DFT results

GGA-PBEsol predicts that a (100)-oriented slab of Rh4Ni5 (~8 Å thick ({110} of the parent cubic lattice), outermost Ni replaced by Pt) has an average distance from each atom to its closest neighbor of 2.520 angstrom, a height difference Δz between the highest and lowest atoms of 6.372 angstrom and a minimum distance d_min from a substitution site to any atom in the rest of the slab of 2.525 angstrom.

r²SCAN gives the (100) surface of W6Mo (I4/mmm) (7.9 Å film) an average distance from each atom to its closest neighbor of 2.646 angstrom, a film thickness (nucleus to nucleus) of 6.145 angstrom and a smallest interatomic separation of 2.583 angstrom.

r²SCAN predicts that a Pt3Ni7(100) slab (C2/m) (film 12.8 angstroms in thickness) has an average distance from each atom to its closest neighbor of 2.518 angstrom, a film thickness (nucleus to nucleus) of 11.47 angstrom and a smallest interatomic separation of 2.467 angstrom.

r²SCAN predicts that a Ca3CuN2O(110) slab (P4/mmm) (film 9.8 angstroms in thickness) has an average distance from each atom to its closest neighbor of 2.098 angstrom, a film thickness (nucleus to nucleus) of 7.535 angstrom and a smallest interatomic separation of 1.792 angstrom.